First-principles data

r2SCAN+rVV10 run on w-Al0.67Sc0.33N(0001) capacitor (Pt(111) electrodes, shorted, V = 0), 8 cation planes thick, ordered alloy with zigzag chains of the rarer cation, fcc Pt strained to fit the film, abrupt single-domain model, with 1/3 N removed and 1/3 O added for each outermost cation at its top interface, polarized toward the top interface, at the interface that the polarization points toward (remark: not checked against measurements) finished: areal density of contacts from the film's Al to the electrode's Pt = 14.5 per nm², shortest length of contacts from the film's Al to the electrode's Pt = 2.42 Å, mean length of contacts from the film's Al to the electrode's Pt = 2.66 Å, areal density of contacts from the film's Sc to the electrode's Pt = 10.9 per nm², shortest length of contacts from the film's Sc to the electrode's Pt = 2.77 Å, mean length of contacts from the film's Sc to the electrode's Pt = 2.84 Å
DFT-HSE06 run on anatase titanium(IV) oxide [I4_1/amd], Cr_{Ti} center (remark: this charge state isn't settled) finished: distance from the Cr atom to its nearest neighbour, O (charge -1) = 1.97 Å, displacement of the Cr atom from the lattice site (charge -1) = 0.01 Å
DFT-PBEsol run on half-Heusler MgAuSn (remark: not checked against measurements) finished: electron-phonon coupling constant λ = 0.298, transport electron-phonon coupling constant λ_tr = 0.278, logarithmic average phonon energy ω_log = 11.7 meV
r2SCAN+rVV10 run on AlN in the flat-layer P6_3/mmc-type hexagonal structure (planarity imposed), with Mg on 4.17% and V on 2.08% of cation sites, stress-free, Al45Mg2VN48 SQS supercell, one configuration (remark: not checked against measurements) finished: lattice constant a = 3.300 Å, lattice constant c = 4.146 Å
HSE06 on r2SCAN geometries run on amorphous phase of In-Ga-Zn-O with 3:2:1 cation stoichiometry, O atom (bonded to 2 In and 2 Zn; to 2 In and 1 Zn without the defect; 2.56 Å from the defect) at interstitial H (charge -1; as H on metal; nearest metals In at 1.9 Å, In at 2.0 Å, Ga at 2.8 Å, Ga at 3.0 Å and In at 3.5 Å) (remark: such values missed their lab check; a learned potential made the glass; the structure isn't a minimum in HSE06; usually not the lowest form at this charge) finished: quadrupole coupling C_Q of ¹⁷O = 2.53 MHz
ωB97M-V//ωB97X-D3(BJ) run on gas-phase dissociative electron attachment e⁻ + InCl2(NEtMe) → InCl(NEtMe)⁻ + Cl (remark: not checked against measurements) finished: thermochemical threshold energy at 0 K = 1.24 eV
RPBE on r2SCAN+rVV10 geometries run on one Ir atom on a free-standing 1H-WS2 monolayer with a top-bottom S vacancy pair at the closest possible separation (remark: not checked against measurements; leaving the opening costs more) finished: barrier to pass through the sheet from where it lands = 2.72 eV
ωB97M-V//ωB97X-D3(BJ) run on gas-phase dissociation HfCl3(OSiMe3)⁺ → HfCl3 + OSiMe3⁺ (rearranged) (remark: not checked against measurements) finished: dissociation energy at 0 K = 2.55 eV